formula & space group & method & stiffness matrix element C44 [GPa] & Poisson's ratio (Hill) & longitudinal sound velocity v_l (polycrystalline) [km s⁻¹] & polycrystalline shear wave velocity [km s⁻¹] & elastic Debye temperature θ_D [K] \\
\hline
ScInO3 & R32, no. 155 & PBEsol & 69.81 & 0.326 & 6.904 & 3.511 & 509.4 \\